Computed values

r2SCAN meta-GGA predicts that LaY2PdPt2Sn3 [Amm2, no. 38] has a wavelength of the dip in R(λ) of 500 nm and a dip reflectance of 44 %.
r2SCAN meta-GGA predicts that NbNi4Zn [F-43m] has a wavelength of the dip in R(λ) of 600 nm and a dip reflectance of 52 %.
r2SCAN meta-GGA gives LaAg2Al5 [Immm, no. 71] a wavelength of the dip in R(λ) of 740 nm and a dip reflectance of 59 %.
r2SCAN meta-GGA predicts that SrMg8Rh4 [I4/mmm, no. 139] has a wavelength of the dip in R(λ) of 430 nm and a dip reflectance of 46 %.